First-principles data

alpha-quartz germanium dioxide, complex formed by an O-site vacancy and F substituting for O, q = 0, S = 1/2, approximately C1 symmetry by DD-PBE0 on HSE06 geometries (remark: this charge is never the stable one) => net spin on all the F atoms 0.01 electrons, net spin on all the Ge atoms 0.62 electrons, net spin on all the O atoms 0.37 electrons
hexagonal gallium nitride, complex formed by the F interstitial and Sn substituting for Ga, q = +1, S = 1/2, approximately C1 symmetry by r2SCAN on HSE06 geometries => net spin on all the F atoms 0.06 electrons, net spin on all the Ga atoms -0.01 electrons, net spin on all the N atoms 0.95 electrons, net spin on all the Sn atoms 0.00 electrons
HfO2 (Pca21), F on O's site next to Sc on Hf's site, charge +1, spin 1/2, on the O site with 3 Hf at a mean 2.10 Å, about C1 symmetry by r2SCAN on HSE06 geometries (remark: a lower, rearranged state exists; the electron may be partly the host's own) => net spin on all the F atoms 0.00 electrons, net spin on all the Hf atoms -0.03 electrons, net spin on all the O atoms 1.04 electrons, net spin on all the Sc atoms -0.01 electrons
monoclinic ZrO2 (P21/c), Ti on Zr's site next to interstitial F, charge -2, spin 1/2, about C1 symmetry by DD-PBE0 on HSE06 geometries => net spin on all the F atoms 0.00 electrons, net spin on all the O atoms 0.08 electrons, net spin on all the Ti atoms 0.90 electrons, net spin on all the Zr atoms 0.02 electrons
α-quartz silica (P3221, #154), complex formed by the F interstitial and S substituting for O, q = 0, S = 1/2, approximately C1 symmetry by r2SCAN on HSE06 geometries => net spin on all the F atoms 0.00 electrons, net spin on all the O atoms 0.18 electrons, net spin on all the S atoms 0.81 electrons, net spin on all the Si atoms 0.01 electrons